Computed values

MgO (magnesium oxide), uniaxially strained by +0.75% along [111] by rigid-ion Morse (force field) → energy relative to the unstrained cell 0.437 meV/atom, uniaxial stress, positive in tension 1.969 GPa
ordered Sr0.5Ca0.5S [P4/mmm, #123], +1.5% isotropic strain within the (001) plane by PBEsol → energy relative to the unstrained cell 4.240 meV/atom, mean in-plane stress, positive in tension 1.972 GPa
InGaAl2O6 [R-3, #148], ε = +1% along [0001], all other strain components zero by r2SCAN → energy relative to the unstrained cell 0.971 meV/atom, uniaxial stress, positive in tension 2.937 GPa
Hf4TaW3Si4 [I-42m, #121], -2.25% isotropic strain within the (001) plane by HISS → energy relative to the unstrained cell 25.51 meV/atom, mean in-plane stress, positive in tension -11.35 GPa
LN-type zinc metatitanate, uniaxially strained by -0.8% along [1-100] by PET-MAD-S 1.6 (machine-learned potential) → energy relative to the unstrained cell 0.429 meV/atom, uniaxial stress, positive in tension -1.778 GPa
Al (aluminum), uniaxially strained by -2.4% along [111] by PBEsol (remark: doubtful: the k-mesh, or the interpolation on it, may be too coarse) → energy relative to the unstrained cell 3.938 meV/atom, uniaxial stress, positive in tension -3.812 GPa
K2InBiCl6 [R3, #146], +1.12% shear, axes [11-20] and [0001] by PBEsol → energy relative to the unstrained cell 0.099 meV/atom, shear stress 0.086 GPa
Na2LiRhH6 [P-3m1, #164], (0001) in-plane biaxial strain of +1.6%, no out-of-plane cell relaxation by AM05 → energy relative to the unstrained cell 0.820 meV/atom, mean in-plane stress, positive in tension 0.840 GPa
AlPS3Se [P1, #1], (001) in-plane biaxial strain of +1.6%, no out-of-plane cell relaxation by MS-PBEl → energy relative to the unstrained cell 1.386 meV/atom, mean in-plane stress, positive in tension 0.627 GPa
HgBeZn2S2Se2 [P2], +4.5% shear strain between [001] and [010] by PET-MAD-S 1.6 (machine-learned potential) → energy relative to the unstrained cell 4.696 meV/atom, shear stress 1.657 GPa
MgCdZn3S5 [R3m, #160], (0001) in-plane biaxial strain of +2%, no out-of-plane cell relaxation by r2SCAN → energy relative to the unstrained cell 8.133 meV/atom, mean in-plane stress, positive in tension 2.933 GPa
KSrCO3F [P-6m2], -2% biaxial strain in the (0001) plane by r2SCAN → energy relative to the unstrained cell 6.303 meV/atom, mean in-plane stress, positive in tension -2.904 GPa
CaSnS2 [P4/mmm, #123], +3% isotropic strain within the (001) plane by optB88-vdW → energy relative to the unstrained cell 17.88 meV/atom, mean in-plane stress, positive in tension 3.671 GPa
RbAg3Te2 [P-3m1, #164], +0.8% isotropic strain within the (0001) plane by MACE-MPA-0 (machine-learned potential) (remark: doubtful: it relaxed to a cell whose proportions differ from the given one's by over 8%) → energy relative to the unstrained cell 0.301 meV/atom, mean in-plane stress, positive in tension 0.156 GPa
Mg3VO4 [P2/c, #13], -1.2% isotropic strain within the (100) plane by PET-OMat-S (machine-learned potential) → energy relative to the unstrained cell 3.166 meV/atom, mean in-plane stress, positive in tension -4.244 GPa
wurtzite InAs [P63mc], +1.6% uniaxial strain along [0001], other dimensions held by LAK → energy relative to the unstrained cell 2.497 meV/atom, uniaxial stress, positive in tension 1.739 GPa
ordered Mg0.4Cd0.6Se [I-4m2, #119], +1% isotropic strain within the (001) plane by PET-OMat-S+D3(BJ) (machine-learned potential) → energy relative to the unstrained cell 0.662 meV/atom, mean in-plane stress, positive in tension 0.385 GPa
ordered Mg0.5Hg0.5O [R-3m, #166], uniaxially strained by +1% along [1-100] by r2SCAN → energy relative to the unstrained cell 0.450 meV/atom, uniaxial stress, positive in tension 1.324 GPa
ordered MgSe0.5Te0.5 [I-42d, #122], -1.2% isotropic strain within the (001) plane by r2SCAN → energy relative to the unstrained cell 1.170 meV/atom, mean in-plane stress, positive in tension -0.532 GPa
K2NaInI4 [P2/m, #10], uniaxially strained by +1.5% along [010] by r2SCAN → energy relative to the unstrained cell 0.367 meV/atom, uniaxial stress, positive in tension 0.187 GPa
Zn4InGaO7 [P63/mmc, #194], (11-20) in-plane biaxial strain of -3.6%, no out-of-plane cell relaxation by SevenNet-0 (machine-learned potential) → energy relative to the unstrained cell 34.36 meV/atom, mean in-plane stress, positive in tension -13.28 GPa
MgPbSn4Se6 [P2/m, #10], +1.2% shear, axes [001] and [010] by LDA → energy relative to the unstrained cell 0.533 meV/atom, shear stress 0.567 GPa
Cd2Zn3S2Se3 [Imm2, #44], +1% isotropic strain within the (001) plane by r2SCAN+D4 → energy relative to the unstrained cell 0.941 meV/atom, mean in-plane stress, positive in tension 0.639 GPa
ordered Ga0.25Al0.75N [P-4m2, #115], -3.6% isotropic strain within the (001) plane by OFR2 → energy relative to the unstrained cell 26.98 meV/atom, mean in-plane stress, positive in tension -11.37 GPa